| crystal | case | theory | remark | result |
|---|---|---|---|---|
| interstitial molecular O2 in amorphous indium gallium oxide (In:Ga = 1:5) | site beside a cavity, triplet O2 when q = 0, no metal–O bond at either end, n-type limit with E_F at the CBM, vs. O2 gas | r²SCAN | a learned potential made the glass; not checked against measurements, and a related check on crystals missed; without dispersion; one site in one model | formation energy at charge 0 0.74 eV; formation energy at charge -1 0.14 eV; formation energy at charge -2 -0.26 eV |
| atomic O adsorbed on Mo(110) precovered with 1.1 PhEt per nm² | 1.75 nm² cell, PhEt: ethylbenzene | r2SCAN+rVV10//rev-vdW-DF2 | the same calculation in rev-vdW-DF2 missed its lab check on clean surfaces | formation energy with H2O(g) and H2(g) as reference states -1.95 eV |